Calculated properties

compound	system	method	remark	³¹P HFC A_xx (principal value of smallest magnitude) [MHz]	³¹P A-tensor principal component of second-largest magnitude [MHz]	largest-magnitude principal value of the ³¹P hyperfine tensor [MHz]
indium(III) phosphide	(N(P)–P(In)) defect complex, charge +1, spin 1/2, about C3v symmetry, nucleus: P with 1 P at 2.26 Å and 3 In at 2.61 to 2.65 Å, 4.57 Å from the atom with the most spin, mean of 3 alike	HSE06 hybrid DFT	this charge is never the stable one; the isotropic part lacks core polarization	0.90	2.42	12.5